Computed values

| Compound | Space group | Case | Functional | Remark | Principal ¹⁷⁷Hf hyperfine value (smallest in size) [MHz] | Principal ¹⁷⁷Hf hyperfine value (middle in size) [MHz] | Principal ¹⁷⁷Hf hyperfine value (largest in size) [MHz] |
|---|---|---|---|---|---|---|---|
| monoclinic HfO2 | P21/c | Lu on Hf's site next to Si on Hf's site, charge 0, spin 1/2, about C1 symmetry, nucleus: Hf with 7 O at 2.02 to 2.27 Å, 2.12 Å from the atom with the most spin | HSE06 hybrid DFT | a lower, rearranged state exists; the isotropic part lacks core polarization | -20.6 | -22.1 | -23.6 |